Calculated properties

Ba7Al4Sn9 (Fmm2) by r2SCAN => theoretical band gap with SOC 0.00 eV